Computed values

Ga2PtRuTi2 [P-6m2, No. 187] was studied in DFT (r2SCAN), where its resistivity times mean free path, ρλ (along c) equals 9.114 10⁻¹⁶ Ω m². Within DFT (r2SCAN), FMg2N [I4_1/amd, No. 141] (P = 5 GPa) (remark: without LO-TO splitting) is found to have a top optical phonon of 620 cm⁻¹. Within PET-OMat-S (machine-learned potential), Al4In3Ga [P4/mmm] (remark: doubtful: it relaxed to a cell whose proportions differ from the given one's by over 8%) is found to have a lowest optical phonon at the zone centre (negative if imaginary) of 19.74 cm⁻¹. TaTi3C4 [Cmmm] was studied in DFT (PBEsol), where its energy of formation equals -0.92 eV per atom. In experiments on O5P2 (amorphous), the optical gap is 8.6 eV (UV absorption edge). Within DFT (r2SCAN), o-O5P2 is found to have a computed band gap of 6.42 eV. Within DFT (PBEsol), Ir2Mg3RhSi3 [P-62m, No. 189] (remark: without LO-TO splitting) is found to have a top optical phonon of 388 cm⁻¹. Within DFT (PBEsol), AgCaGaZn [F-43m, No. 216] is found to have an elastic constant C44 of 7.00 GPa, a Drude plasma energy (mean over directions) of 5.861 eV, a resistivity times mean free path, ρλ (mean over directions) of 12.11 10⁻¹⁶ Ω m², a Poisson's ratio (Hill average) of 0.438, a longitudinal speed of sound in a polycrystal of 3.355 km/s and a transverse speed of sound in a polycrystal of 1.119 km/s. Within revTPSS, Mo2Ru [Fd-3m, No. 227] is found to have a density of states within about 0.4 eV of the Fermi level of 0.734 states/eV per atom. Br3CsPb [I4/mcm, No. 140] (under biaxial strain of +1.6% in the (110) plane, other dimensions fixed) was studied in revM06, where its computed smallest direct gap equals 4.173 eV. Within PET-OMat-S (machine-learned potential), Al2As3Ga2P [Fmm2, No. 42] (biaxially strained by +0.75% in the (001) plane) is found to have a volume of 23.1 Å³ per atom. Within DFT (PBEsol), Mg2Cd3S5 [R-3m] (+1% biaxial strain in the (10-10) plane) (remark: doubtful) is found to have a mean electronic relative permittivity of 7.567 and a long-wavelength refractive index (mean over directions) of 2.751. Sc4TiVCo6 [C2/m] was studied in PET-OMat-S (machine-learned potential), where its energy of formation equals -0.31 eV per atom. MgSb2 [Pna2_1, No. 33] was studied in DFT (PBEsol) (remark: doubtful), where its static permittivity equals 12.2. Within DFT-LDA, InOSc3 [Pm-3m, No. 221] is found to have a density of states within about 0.2 eV of the Fermi level of 0.592 states/eV per atom. BiHf2NaO6 [Imm2, No. 44] was studied in DFT (r2SCAN), where its lowest optical phonon at the zone centre (negative if imaginary) equals 30.72 cm⁻¹, its mean electronic relative permittivity equals 4.837 and its long-wavelength refractive index (mean over directions) equals 2.199. Within PET-OMAD-S (machine-learned potential), SZr2 [P6_3/mmc, No. 194] is found to have a volume of 19.7 Å³ per atom. Within hybrid DFT (HSE06), Al5CdPt [P4/mmm, No. 123] (remark: doubtful: the k-mesh, or the interpolation on it, may be too coarse) is found to have a density of states within about 0.2 eV of the Fermi level of 0.305 states/eV per atom. Within DFT (r2SCAN), Ge2BiSbS5 [Cm] is found to have a volume of 25.1 Å³ per atom. Cu6S2Se [I4/mmm, No. 139] was studied in DFT-LDA, where its lowest optical phonon at the zone centre (negative if imaginary) equals 35.24 cm⁻¹. Ag2RuSc3 [P4/mmm, No. 123] was studied in DFT (r2SCAN) (remark: without LO-TO splitting), where its top optical phonon equals 291 cm⁻¹. Bi2O6SrZr [R-3, No. 148] was studied in DFT-LDA, where its computed band gap equals 2.58 eV. Within r²SCAN+rVV10, NiTa3 [Pm-3n, No. 223] (lattice parameters set to V3Ni values) is found to have a net moment of 0.00 μB per atom. Within DFT (r2SCAN), BSi2As [I-42d] (+0.75% biaxial strain in the (001) plane) (remark: without LO-TO splitting) is found to have a top optical phonon of 744 cm⁻¹. Within N12, As3Ga5InSb3 [P3m1, No. 156] is found to have an elastic constant C44 of 30.19 GPa, a Poisson's ratio (Hill average) of 0.250, a Vickers hardness (empirical estimate) of 4.960 GPa, a longitudinal speed of sound in a polycrystal of 4.236 km/s, a transverse speed of sound in a polycrystal of 2.444 km/s and an elastic Debye temperature of 270.9 K. Experiment gives CsI (Pm-3m) a refractive index of 1.788 (at 589 nm, 298 K). Within HSE06+BSE, CsCl-type CsI [Pm-3m, No. 221] is found to have a refractive index at 589 nm with excitons of 2.011. H6PdPt [R-3, No. 148] was studied in r²SCAN+SOC, where its density of states within about 0.2 eV of the Fermi level equals 0.127 states/eV per atom. Within r²SCAN+D3(BJ), S4TaW [P-6m2, No. 187] is found to have a lowest optical phonon at the zone centre (negative if imaginary) of 25.03 cm⁻¹. Within hybrid DFT (HSE06), Pt2Sc3Zn [P4/mmm, No. 123] is found to have a bulk modulus of 113 GPa. AuPdPtSn2 [P3m1, No. 156] was studied in DFT (r2SCAN), where its lowest optical phonon at the zone centre (negative if imaginary) equals 41.05 cm⁻¹. BHf2Se [R3m, No. 160] was studied in DFT (PBEsol), where its bulk modulus equals 147 GPa. Nb3Ta [Fm-3m, No. 225] was studied in hybrid DFT (HSE06), where its density of states within about 0.2 eV of the Fermi level equals 1.159 states/eV per atom and its mean Fermi velocity equals 6.506 10⁵ m/s. Within DFT (PBEsol), AuSr2 [Fm-3m, No. 225] (lattice parameters set to Sr2Ir values) is found to have a computed band gap of 0.00 eV.